Calculated properties

* amorphous mixed oxide of indium, gallium and zinc in the atomic proportions 3:1:2, O atom (bonded to 1 In, 1 Ga and 2 Zn; 3.62 Å from the defect) at interstitial H (charge +1; as a hydroxyl; nearest metals Zn at 2.3 Å, Zn at 2.3 Å, Zn at 2.5 Å, In at 2.6 Å and In at 2.7 Å): LAK on r²SCAN geometries (remark: such values missed their lab check; a learned potential made the glass) ¹⁷O QCC (C_Q) -3.68 MHz
* one Ta atom on free-standing monolayer 1H-TaS2 with one Ta vacancy: RPBE on rev-vdW-DF2 geometries (remark: the same calculation in r2SCAN+rVV10 missed its lab check) adsorption energy at the most stable site, relative to the isolated atom (positive = bound) 12.84 eV, energy relative to an adatom on the pristine sheet at its deepest site -6.46 eV
* Σ3 (112)[1-10] symmetric tilt grain boundary in fcc Au: r²SCAN shortest gold-gold distance 2.81 angstrom
* intermetallic Lu2Ni2In in P4/mbm, after r2SCAN structural relaxation: r²SCAN + Boltzmann transport with a constant mean free path (remark: this method missed its lab check; the bands' parts of the mean Hall coefficient nearly cancel, so unequal scattering could change even its sign) ordinary low-field Hall coefficient RH for B ∥ a at 295 K (negative for electrons) -0.678 ×10⁻¹⁰ m³/C, low-field ordinary RH (295 K, H ∥ c) -0.626 ×10⁻¹⁰ m³/C, low-field ordinary Hall constant at 295 K, averaged over field directions (positive if hole-like) -0.660 ×10⁻¹⁰ m³/C
* fcc ScH2, after r2SCAN structural relaxation: GGA-PBEsol ρλ at constant λ 12.6 ×10⁻¹⁶ Ω m²
* iodine loss from adsorbed SiI2 (SiI2* → SiI* + I*) on the Ni/Si-terminated NiSi(010) slab with bulk axes b < a < c: rev-vdW-DF2 (remark: not checked against measurements) energy change of the surface reaction, each species adsorbed on its own -0.27 eV
* polar orthorhombic (Pca21) Hf0.5Zr0.5O2, Hf16Zr16O64 SQS (one configuration), (111) film strained biaxially by -3%, collective polarization reversal with role reversal of polar and spacer layers: r²SCAN (remark: not checked against measurements) ferroelectric switching barrier 26.7 meV per formula unit, Ps = ΔP/2 along the c axis 57.3 μC cm⁻²
* C54 TiGe2, top surface (001), transport along [110], monocrystalline, completely diffuse boundary scattering, a shortest and c longest lattice parameter: r²SCAN + a Boltzmann size-effect model (remark: not checked against measurements; its bulk resistivity comes from a calculation that missed its lab check) 295 K resistivity of a 5 nm-thick film 22.7 μΩ cm, 295 K resistivity of a 10 nm-thick film 18.8 μΩ cm, 295 K resistivity of a 20 nm-thick film 16.6 μΩ cm